Computed values

- ZnTe(10-10) [P63mc], slab thickness = 11.1 Å: HSE06@PBE electron affinity 3.4 eV; vs measured: ZnTe (F-43m): electron affinity = 3.5 eV (approximate value)
- cadmoselite (CdSe), (10-10)-oriented surface, slab thickness = 11.4 Å: DFT-PBE electron affinity 4.6 eV; vs measured: CdSe (hexagonal, P63mc): electron affinity = 4.95 eV